Computed values

Within PBEsol, the band of the symmetric N-C stretch of CH2 bonded to C and N (mixed with the C-C stretch of CH3 bonded to C; rock of CH3 bonded to C; the higher in wavenumber of 2 such; one mode per cell) at the reacting site after the step Si-H* + Hf(NEt2)4 → Si-Hf(NEt2)3* + HNEt2 on Si(100)-(2×1), with one H on each dimer atom (1.2 nm² cell) (remark: the product may have lower forms) is found to have a harmonic frequency of 866 cm⁻¹.
Within HSE06, a defect pair of an O interstitial and P on a lattice site (O_i–P_Ge) in Ge (at the measured lattice, charge +1, Cs symmetry, local vibrational mode: the highest of 4, shared by the defect's O and P) is found to have a harmonic vibrational frequency (64-site supercell, single k-point) of 1023 cm⁻¹.